Compound; Case; Method; Remark; Result
clean Mo(110) surface; "MoCl5 adsorbed on a full inhibitor layer of C6H6 (bound by C6H6 → C6H5* + ½ H2; 2.6 per nm²), 1.54 nm² supercell"; transition-state theory on r2SCAN+rVV10; "not checked against measurements; the adsorbed precursor is ionized, so this holds only at about one per cell; with estimated vibrations"; "Arrhenius activation energy of molecular desorption at 400 °C 1.77 eV; lg(A/s⁻¹) for desorption of the undissociated molecule, T = 400 °C 16.8; log10 k_des (k_des in s⁻¹) for desorption of the intact molecule at 250 °C -0.2; log10 k_des (k_des in s⁻¹) for desorption of the intact molecule at 400 °C 3.6; log10 k_des (k_des in s⁻¹) for desorption of the intact molecule at 550 °C 6.0"
clean Pt(111) surface; "HfCl4 adsorbed on a full inhibitor layer of ethanol (bound by EtOH → C2H5O* + ½ H2; 4.2 per nm²), 1.67 nm² supercell"; transition-state theory on rev-vdW-DF2//r2SCAN+rVV10; "not checked against measurements; the reference layer relaxed to a lower form; with estimated vibrations"; "Arrhenius activation energy of molecular desorption at 250 °C 1.16 eV; log10 k_des (k_des in s⁻¹) for desorption of the intact molecule at 150 °C 3.3; log10 k_des (k_des in s⁻¹) for desorption of the intact molecule at 250 °C 6.0; log10 k_des (k_des in s⁻¹) for desorption of the intact molecule at 350 °C 7.8"
a-TiO2 (4.1 OH/nm²); "TiCl4 adsorbed on a full inhibitor layer of acetic acid (bound by AcOH + OH* → C2H3O2* + H2O; 4.1 per nm²), less one molecule per cell,, 1.46 nm² supercell"; transition-state theory on HSE06-D3(BJ)//r2SCAN+rVV10; "not checked against measurements; one patch of a glass that a learned potential made; with estimated vibrations"; "Arrhenius activation energy of molecular desorption at 250 °C 0.97 eV; log10 k_des (k_des in s⁻¹) for desorption of the intact molecule at 150 °C 6.0; log10 k_des (k_des in s⁻¹) for desorption of the intact molecule at 250 °C 8.2; log10 k_des (k_des in s⁻¹) for desorption of the intact molecule at 350 °C 9.7"
clean TiN (100) facet; "RuO4 adsorbed on a full inhibitor layer of butanethiol (bound by BuSH → C4H9S* + ½ H2; 5.6 per nm²), less one molecule per cell,, 1.78 nm² supercell"; transition-state theory on r2SCAN+rVV10; "not checked against measurements; its electronic state is in doubt; the adsorbed precursor is ionized, so this holds only at about one per cell; the reference layer relaxed to a lower form; with estimated vibrations"; "Arrhenius activation energy of molecular desorption at 250 °C 0.75 eV; lg(A/s⁻¹) for desorption of the undissociated molecule, T = 250 °C 15.4; log10 k_des (k_des in s⁻¹) for desorption of the intact molecule at 150 °C 6.4; log10 k_des (k_des in s⁻¹) for desorption of the intact molecule at 250 °C 8.2; log10 k_des (k_des in s⁻¹) for desorption of the intact molecule at 350 °C 9.3"